Calculated properties

Q: What does r²SCAN give for the (10-11) surface of SnSb3 (R-3m) (12.3 Å film)?
A: The calculated band gap is 0.00 eV.

Task: estimate the HISS result for the (100) surface of potassium gold bromide KAuBr$_{3}$ (C2/m) (slab thickness = 5.4 Å).
Answer: calculated band gap 1.50 eV

Task: estimate the r²SCAN result for the (001) surface of V$_{5}$Se$_{2}$S$_{2}$ (C2/m) (slab thickness = 6.4 Å) (remark: doubtful).
Answer: mean distance to the nearest neighbour 2.394 Å, distance between the film's outermost nuclei 4.672 Å and shortest distance between two atoms 2.324 Å

Task: estimate the HSE06 result for the (110) surface of L21 TiPd$_{2}$Al (slab thickness = 15.3 Å).
Answer: density of states within about 0.2 eV of the Fermi level 0.477 states/eV per atom

Task: estimate the vdW-DF-cx result for MgZnGa2Al2O8 (Imm2).
Answer: mean electron mass 0.29 electron masses

Task: estimate the TASK result for the (11-20) surface of tantalum cobalt nickel silicide TaCo$_{2}$NiSi$_{5}$ (P3m1) (slab thickness = 5.7 Å).
Answer: work function 4.54 eV

Q: What does N12 give for a two-dimensional crystal of ordered In$_{0.875}$Ga$_{0.125}$Se (Cm) (layer number N = 1)?
A: The mean electron mass is 0.18 electron masses.

Task: estimate the PET-OMat-S (machine-learned potential) result for K$_{2}$TiBr$_{4}$I$_{2}$ (C2/m).
Answer: energy of formation -1.47 eV per atom